Calculated properties

DD-PBE0 gives interstitial oxygen in amorphous InGaZnO4 (peroxo site (q = 0 geometry), O(1)–Ga 1.95/2.16 Å, O(2)–Zn 1.99 Å, O(2)–Ga 2.03 Å) (remark: a learned potential made the glass; not checked against measurements, and a related check on crystals missed; a single hole may be bound too weakly; one site in one model; includes a lasting rearrangement of the glass) a (0/-1) thermodynamic transition level below the conduction band edge of 0.19 eV, a (-1/-2) thermodynamic transition level below the conduction band edge of 1.66 eV, a (0/-1) thermodynamic transition level above the valence band edge of 3.41 eV and a (-1/-2) thermodynamic transition level above the valence band edge of 1.94 eV.